At the optB86b-vdW level, monolayer H-WTe2 on a polar monolayer of α-In2Se3 (2×2 on √3×√3 cells, rotated by 30°, the polar layer strained to fit, the polar layer's dipole away from H-WTe2, which lies on its sixfold side) (remark: not checked against measurements; rough, as the gap is nearly or fully closed) shows a valence band maximum with respect to the top-surface vacuum level of -4.870 eV and a conduction band minimum relative to the top vacuum level of -5.029 eV.
According to rev-vdW-DF2, a bilayer of α-In2Se3-type Ga2S3 (fourfold side down) on α-In2Se3-type Ga2S3 (fourfold side up) in AcBbA BaAcB stacking (sites lettered from the bottom, anions in capitals) (remark: not checked against measurements) has a valence band maximum with respect to the top-surface vacuum level of -6.958 eV and a conduction band minimum relative to the top vacuum level of -5.449 eV.
According to rev-vdW-DF2 with spin-orbit coupling, a 5-layer stack of WS2 in AbA BcB CaC AcA CaC stacking (sites lettered from the bottom, anions in capitals) (remark: not checked against measurements) has a valence band edge Ev at the zone centre relative to the vacuum above the top surface of -5.377 eV, a VBM weight on layer 1 from the bottom of 3 %, a VBM weight on layer 2 from the bottom of 19 %, a VBM weight on layer 3 from the bottom of 40 %, a VBM weight on layer 4 from the bottom of 32 % and a VBM weight on layer 5 from the bottom of 7 %.
According to rev-vdW-DF2, a bilayer of α-In2Se3 (fourfold side down) on α-In2Se3 (fourfold side up) in AcBbA CbBaC stacking (sites lettered from the bottom, anions in capitals) (remark: not checked against measurements) has a valence band maximum with respect to the top-surface vacuum level of -6.473 eV and a conduction band minimum relative to the top vacuum level of -6.030 eV.
At the rev-vdW-DF2 with spin-orbit coupling level, a parallel bilayer of SnSe2 on GaSe in AbbA CaB stacking (sites lettered from the bottom, anions in capitals, strained to a common lattice) (remark: not checked against measurements) shows a VBM relative to the vacuum level above (at 0.21 of the way from Γ to K) of -5.829 eV, a VBM weight on layer 1 from the bottom of 81 %, a VBM weight on layer 2 from the bottom of 19 %, an EC(M) − E_vac,top of -5.448 eV, a contribution of layer 1 from the bottom to the conduction band minimum of 2 % and a contribution of layer 2 from the bottom to the conduction band minimum of 98 %.
According to rev-vdW-DF2 with spin-orbit coupling, an antiparallel bilayer of ZrS2 on H-MoTe2 in AbA BaC stacking (sites lettered from the bottom, anions in capitals, strained to a common lattice) (remark: not checked against measurements; rough, as the gap is nearly or fully closed) has a valence band maximum at the K point with respect to the top-surface vacuum level of -5.492 eV, a VBM weight on layer 1 from the bottom of 100 %, a VBM weight on layer 2 from the bottom of 0.00 %, an EC(M) − E_vac,top of -5.606 eV, a contribution of layer 1 from the bottom to the conduction band minimum of 4 % and a contribution of layer 2 from the bottom to the conduction band minimum of 96 %.
According to HSE06 on r2SCAN+rVV10 geometries, an antiparallel bilayer of MoSe2 in AbA BaB stacking (sites lettered from the bottom, anions in capitals) (remark: not checked against measurements) has a valence band edge Ev at the zone centre relative to the vacuum above the top surface of -5.589 eV, a VBM weight on layer 1 from the bottom of 50 %, a VBM weight on layer 2 from the bottom of 50 %, an energy of the conduction band bottom at K with the top-side vacuum level set to zero of -3.805 eV, a contribution of layer 1 from the bottom to the conduction band minimum of 50 % and a contribution of layer 2 from the bottom to the conduction band minimum of 50 %.
According to rev-vdW-DF2 with spin-orbit coupling, the GaS monolayer supported on a polar α-In2Se3-like Ga2S3 monolayer (1×1 on 1×1 cells, the polar layer strained to fit, the polar layer's dipole towards GaS, which lies on its fourfold side) (remark: not checked against measurements) has a VBM with respect to the top-side vacuum level (at 0.31 of the way from Γ to M) of -5.512 eV, a VBM weight on layer 1 from the bottom of 100 %, a VBM weight on layer 2 from the bottom of 0.00 %, an E_CBM(Γ) − E_vac (top side) of -4.051 eV, a contribution of layer 1 from the bottom to the conduction band minimum of 32 % and a contribution of layer 2 from the bottom to the conduction band minimum of 68 %.